First-principles data

Sr3Ga3NbSi2O14 [P321] was studied in Boltzmann equation in r2SCAN, where its Wigner coherence term as a fraction of the total lattice thermal conductivity at 300 K (r2SCAN, Boltzmann transport) equals 26.85 %, its r2SCAN Boltzmann-transport lattice thermal conductivity anisotropy (highest/lowest direction) at 300 K equals 1.58, its r2SCAN phonon thermal conductivity κph in the direction of poorest heat conduction at 300 K equals 1.59 W m-1 K-1, its average frequency-normalised phonon linewidth at 300 K (Boltzmann transport, r2SCAN) equals 2.93 % and its average lattice thermal conductivity at 300 K from the Boltzmann transport equation with r2SCAN equals 1.89 W m-1 K-1.